Calculated properties

Formula, System, Theory, S–H separation at the saddle point for the bond that breaks [Å], Minimum possible magnitude of the transition state's imaginary frequency [1/cm], ZPE correction to ETS (reference: separated reactants) [eV]
W(110) with a (2×1) overlayer of 0.5 ML O in threefold hollow sites, "reaction BuSH → SBu* + H* (by S-H scission, on the surface's metal atoms; BuSH = butanethiol), cell footprint 1.13 nm²", r2SCAN+rVV10, 1.48, 545, -0.07
bare (111) face of copper, "reaction MeSH → SMe* + H* (by S-H scission; MeSH = methanethiol), cell footprint 0.88 nm²", r2SCAN+rVV10, 1.68, 932, -0.12